DFT results

## hexagonal MnSrO3 in P63/mmc, AFM, alternating (0001) planes
PBE+U results
remark: doubtful: it includes the strain energy of another functional's geometry
energy referenced to the solution from a ferromagnetic initial guess: -77.39 meV per Mn atom

## orthorhombic PbCdSeTe in Pmm2
r2SCAN meta-GGA results
conduction-band effective mass: 0.29 m_e

## NbMo3N4 in P-6m2
DFT (PBE) results
volume per atom: 10 Å3/atom

## orthorhombic SrSi6N8 in Imm2
PBE0@PBE results
calculated smallest valence-to-conduction band gap at the same k-point: 5.570 eV

## ZnMn3O7 in R-3, -1% biaxial strain in the (0001) plane
DFT (PBEsol) results
largest local spin magnetic moment μ_spin: 2.393 Bohr magnetons
ΔE vs. the undeformed cell: 2.563 meV per atom
average in-plane stress (tensile positive): -3.494 GPa

## SnGeN2 in I-42d
DFT (PBEsol) results
volume per atom: 14 Å3/atom

## Mg3Cr4O6F6 in I-43m
PBE+U results
largest local spin magnetic moment μ_spin: 3.030 Bohr magnetons

## MnCo2 in P-3m1
DFT-LDA results
cell length a: 2.393 Å
unit cell dimension c: 5.882 Å
crystal density: 9.833 g/cm³
average nearest-neighbor distance: 2.380 Å
shortest Mn–neighbor distance in the first coordination shell: 2.380 Å
longest Mn bond length in the first coordination shell: 2.393 Å